First-principles data

With PBE0, we obtain for a neutral Zr vacancy in Ba2ZrPdO6 [Fm-3m] (40-atom cell) a calculated gap between filled and empty levels of 0.000 eV, a net spin moment of the cell of 4 μB and a largest spin moment on one atom of 0.464 μB.